Simulation summary

TlBa2F8 in Imm2 / HSE06 / calculated band-gap energy: 0.0 eV
MgHf2Rh2 in P4/mbm / r²SCAN / ρ × λ (worst axis): 22.4 ×10⁻¹⁶ Ω m²
SrAgAu in P-6m2 / r²SCAN / Sr 4d partial density of states at the Fermi level per eV per Sr atom: 0.36 / Ag 4d partial density of states at the Fermi level per eV per Ag atom: 0.027 / Au 5d partial density of states at the Fermi level per eV per Au atom: 0.037
3R-WSe2 / r²SCAN shifted to the HSE06 gap with spin–orbit coupling / calculated onset–gap separation (E_onset − E_gap): 0.35 eV / direct absorption edge (α = 10 μm⁻¹): 2.20 eV / α at 589 nm (direct transitions only): 5.4 per μm / photovoltaic efficiency limit of a 0.5 μm film from direct optical transitions: 21.3 %
olivine-type Mg2SnSe4 / r²SCAN+rVV10 / compression modulus: 48 GPa
La4Ru2Ag in P1 / r²SCAN / average QTAIM charge of La: 1.06 e / average QTAIM charge of Ru: -1.55 e / average QTAIM charge of Ag: -1.12 e
Ti2TaGaC2 in P63/mmc / r²SCAN / mean Bader atomic volume of titanium: 9.6 Å3 / mean Bader atomic volume of tantalum: 10.9 Å3 / mean Bader atomic volume of gallium: 22.1 Å3 / mean Bader atomic volume of carbon: 12.2 Å3
La3Ag2Sn4 in C2/m / r²SCAN / 5s orbital population per Sn atom (occupied states): 1.4 / mean energy of the filled tin 5s states measured from the Fermi level: -7.57 eV / 5p orbital population per Sn atom (occupied states): 2.9 / mean energy of the filled tin 5p states measured from the Fermi level: -2.37 eV
BaMgAu2In in I-4m2 / r²SCAN / Drude plasma frequency: 4.77 eV / r.m.s. Fermi speed: 6.33 ×10⁵ m/s / λ × ρ0: 15.1 ×10⁻¹⁶ Ω m² / min. plasma freq.: 3.95 eV / maximum plasma frequency: 5.13 eV / product of resistivity and electron mean free path along the most favourable axis: 13.1 ×10⁻¹⁶ Ω m²
Sr3Ga2TaO9 in P-3m1 / r²SCAN / calculated SOC-corrected band gap: 0.00 eV
YScTe3 in P21/m / HSE06 / calculated Eg^dir: 1.04 eV / calculated SOC-corrected band gap: 0.79 eV / calculated SOC-corrected minimum direct gap: 0.79 eV
Ca3Ni2O6 in I4/mmm / r²SCAN+U / first-neighbor distance r(Ni–O): 1.88 Å / first-neighbor distance r(Ca–O): 2.25 Å